| crystal | case | functional | remark | activation barrier relative to the adsorbed reactant [eV] | transition-state energy relative to the gas-phase reactant [eV] |
|---|---|---|---|---|---|
| reaction Ru(Me-amd)2(CO)2* → Ru(Me-amd)(CO)2* + Me-amd* on Ru(0001) precovered with 4.4 C2H5 per nm² | 1.59 nm² cell, Me-amd: N,N'-dimethylacetamidinate | optB88-vdW//rev-vdW-DF2 | the same calculation in rev-vdW-DF2 missed its lab check on clean surfaces' barriers; the layer rearranges into a higher form than its reference, and a lower one may exist; the search may have missed a lower arrangement of the layer; DFT didn't follow the whole path | 0.34 | -1.86 |